Simulation summary

We ran rev-vdW-DF2 on an ordered monolayer of the thiol C2H6S (R-SH → RS* + H*, R = ethyl, H* on a surface anion) on rutile TiO2, clean (110) surface (5.23 × 10¹⁴ molecules/cm², 2 per cell) (remark: this kind of calculation missed its lab check; sensitive to the slab's thickness; such changes were mostly too negative; not every molecule is bonded to the surface; protons moved, so the layer isn't quite the equation's product) and found that its vacuum level shift ΔE_vac on coating, excluding band bending is -0.32 eV.